[optB88-vdW//rev-vdW-DF2] scission of surface-bound CH3CH(CH3)NC(CH3)(O)NCH(CH3)CH3 into surface-bound CH3CH(CH3)NC(CH3)O and CH3CH(CH3)N on Cu(111) (remark: not checked against measurements): reaction energy for separately adsorbed reactants and products = -1.90 eV
[RPBE//rev-vdW-DF2] CH2C(ads) → CHC(ads) + H(ads) on Si-terminated tetragonal WSi2(112) (remark: not checked against measurements; the surface itself rearranges): reaction energy for separately adsorbed reactants and products = -0.24 eV
[r2SCAN+rVV10//rev-vdW-DF2] reaction COH* → OH* + C* on Ni/Si-terminated NiSi(010) (axes b < a < c) (remark: not checked against measurements): reaction energy for separately adsorbed reactants and products = -1.44 eV
[RPBE//rev-vdW-DF2] reaction CH4* → CH3* + H* on Ru(0001) precovered with 6.9 CH3 per nm², surface cell area 1.02 nm² (remark: not checked against measurements): reaction energy for separately adsorbed reactants and products = 0.72 eV
[rev-vdW-DF2] CH3NH2(a) → CH2NH2(a) + H(a) on the Mo(110) facet (remark: not checked against measurements): reaction energy for separately adsorbed reactants and products = -0.56 eV
[r2SCAN+rVV10//rev-vdW-DF2] decomposition of adsorbed CH3CC to adsorbed CH2CC and adsorbed H on the silicon-terminated (10-11) face of hexagonal MoSi2 (remark: not checked against measurements): reaction energy for separately adsorbed reactants and products = 0.69 eV
[RPBE//rev-vdW-DF2] ring-opening reaction of cyclo[C(CH3)(NCH3)N(CH3)Si]* to adsorbed SiC(CH3)(NCH3)2 over Ir(111) (remark: not checked against measurements): reaction energy for separately adsorbed reactants and products = 2.39 eV
[r2SCAN+rVV10] otherwise unpassivated Si(001)-(2×1), reaction PCl2* → PCl* + Cl* (decomposition of an adsorbed fragment; the group's Cl moves to a surface Si atom that is two bonds from its site, and its P atom bonds to a surface Si atom that is two bonds from its site) at the two atoms of one dimer (Si-PCl2 and Si-Cl), 2.36 nm² surface cell (remark: not checked against measurements; a bare dimer is flat rather than buckled in some state): ΔE_rxn = -1.03 eV, reaction energy for forming the product at the most favourable site found = -1.33 eV
[r2SCAN+rVV10//rev-vdW-DF2] *AlH → *Al + *H on the mixed Al/Rh-terminated RhAl(110) surface (remark: this method puts whole depositions too far uphill): reaction energy for separately adsorbed reactants and products = -0.04 eV
[r2SCAN+rVV10//rev-vdW-DF2] *SiI2N(C(CH3)(NCH3))(CH3) → *Me-amd + *SiI2 on CoSi2(111) (Si-term.), Me-amd: N,N'-dimethylacetamidinate (remark: not checked against measurements): reaction energy for separately adsorbed reactants and products = 0.06 eV
[optB88-vdW//rev-vdW-DF2] elementary step CH2OH* + * → CHOH* + H* on Al3Ti(110) with Al termination (remark: not checked against measurements): reaction energy for separately adsorbed reactants and products = 0.71 eV
[r2SCAN+rVV10//rev-vdW-DF2] reaction TiCpCl3* → TiCpCl2* + Cl* on Si-terminated TiSi(210) (axes b < c < a) (remark: this method puts whole depositions too far uphill): reaction energy for separately adsorbed reactants and products = -0.51 eV
[ωB97M-V//r2SCAN+rVV10] amorphous HfO2 with 6.7 OH per nm², reaction O-H* + EtI → O-C2H5* + HI (EtI = iodoethane), 1.19 nm² cell (remark: not checked against measurements; one patch of a glass that a learned potential made): energy of the adsorbed products relative to the separated reactants = -0.11 eV, ΔEr for non-interacting reactants going to non-interacting products = 0.28 eV, byproduct desorption energy, E_des = 0.39 eV
[rev-vdW-DF2] elementary step CH3CHC* + * → CH2CHC* + H* on RuAl(100) with Al termination (remark: not checked against measurements): reaction energy for separately adsorbed reactants and products = -0.05 eV
[r2SCAN+rVV10//rev-vdW-DF2] NH2N(a) → NHN(a) + H(a) on TiN(100)-N/Ti (remark: not checked against measurements): reaction energy for separately adsorbed reactants and products = 0.22 eV
[optB88-vdW//rev-vdW-DF2] B2* → 2 B* on Al/Co-terminated CoAl(110) (remark: not checked against measurements; the surface itself rearranges): reaction energy for separately adsorbed reactants and products = -0.90 eV
[r2SCAN+rVV10//rev-vdW-DF2] the reaction Al(N(CH3)2)(iPr-amd)* → Al(N(CH3)2)* + iPr-amd* on Al/Ni-terminated NiAl(110), iPr-amd: N,N'-diisopropylacetamidinate (remark: this method puts whole depositions too far uphill): reaction energy for separately adsorbed reactants and products = 1.01 eV
[r2SCAN+rVV10] silicon-rich amorphous SiN:H containing 13 at.% hydrogen (modeled as Si52N56H16), reaction Si-N + NH3 → Si-NH2 + H-N of one molecule with one Si-N bond, attack at the Si of one SiN4 unit, 1.75 Å bond taken as typical, leaving N shared by 3 Si at 118° and 127° to this bond (remark: this method missed its lab check on reaction energies; the glass is a bond-switching model; the attacked bond doesn't fully break): reaction energy relative to the gas-phase molecule and the pristine glass (negative = exothermic) = 1.70 eV
[r2SCAN+rVV10//rev-vdW-DF2] HCOO(a) → CO2(a) + H(a) on the Rh(211) facet (remark: not checked against measurements; the slab's lower magnetic state isn't used): reaction energy for separately adsorbed reactants and products = -0.17 eV
[r2SCAN+rVV10//rev-vdW-DF2] the reaction Ta(HI)(NH)I2* → Ta(NH)I2* + HI* on N-terminated ε-TaN(10-11) (remark: this method puts whole depositions too far uphill): reaction energy for separately adsorbed reactants and products = -1.10 eV
[ωB97M-V//r2SCAN+rVV10] SiO2(101) surface (α-cristobalite) bearing 4.9 OH/nm² as single silanols, reaction O-AlEt2* → O-Al(CH2CH2)* + C2H6 (hydrogen transfer between ligands; following O-H* + AlEt3 → O-AlEt2* + C2H6; the grafted Al is bonded to one O and one OH of the surface), 1.63 nm² surface cell (remark: not checked against measurements): reaction energy including product desorption = 1.93 eV, surface reaction energy excluding product desorption = 1.64 eV, E_des (product) = 0.28 eV
[RPBE//r2SCAN+rVV10] otherwise H-covered Si(110), reaction I* + H* → HI(g) (recombinative desorption) at two bonded surface atoms (Ge-I and Ge-H), 1.25 nm² cell (remark: not checked against measurements): reaction energy including product desorption = 1.59 eV, surface reaction energy excluding product desorption = 1.71 eV, E_des (product) = -0.12 eV
[r2SCAN+rVV10] amorphous Na2Si2O5, reaction Na-O + H2O → Na-OH + H-O of one molecule with one Na-O bond, at one 2.48 Å bond picked for a low transition state, with the attacked Na bonded to 4 O, and the leaving O to 1 Si and 3 Na at angles of 96°, 120° and 121° to the bond (remark: this method missed its lab check on reaction energies; a learned potential made the glass; other bonds change too; the search is unsure in glasses with a metal; includes a lasting rearrangement of the glass): reaction energy relative to the gas-phase molecule and the pristine glass (negative = exothermic) = -0.82 eV
[rev-vdW-DF2//r2SCAN+rVV10] bare (110) face of tungsten, reaction SiH2(NEt2)2 → SiH2(NEt2)* + NEt2* (SiH2(NEt2)2 = bis(diethylamino)silane), 1.13 nm² supercell (remark: not checked against measurements): energy of the adsorbed products relative to the separated reactants = -3.25 eV